First-principles data

According to r²SCAN+rVV10, tricarbonyl(trimethylenemethane)ruthenium adsorbed on a full inhibitor layer of benzoic acid (bound by PhCOOH → C7H5O2* + ½ H2; 1.9 per nm²) on clean Ru(0001) (in-plane cell area 1.57 nm²) has a closest C···H contact, C of the molecule to H of an inhibitor of 2.48 Å and a Bader charge of the adsorbate of -0.01 e.

According to r²SCAN+rVV10, tricarbonyl(trimethylenemethane)ruthenium adsorbed on a full inhibitor layer of butanethiol (bound by BuSH → C4H9S* + ½ H2; 5.9 per nm²) on clean Cu(100) (in-plane cell area 1.01 nm²) has a closest C···H contact, C of the molecule to H of an inhibitor of 2.74 Å, a Ru height of the precursor above the pristine layer's top heavy atom of 3.4 Å and a Bader charge of the adsorbate of -0.01 e.